We ran LAK on cubic TaKO3 (under 10 GPa) and found that its calculated band gap is 2.93 eV. In experiments on TaKO3 (cubic perovskite, Pm-3m) at ambient pressure, the band gap is 3.62 eV (286 K, second of two analyses of same data, Faraday effect).
When tetragonal HgZn2SeTe2 (I-4m2) is calculated with DFT (PBEsol), the calculated band gap is 0.16 eV.